First-principles data

crystal; symmetry; system; method; computed energy gap [eV]
half-Heusler MgPdSb; F-43m, no. 216; (110)-oriented surface, 6.6 Å thick film; DFT (PBEsol); 0.0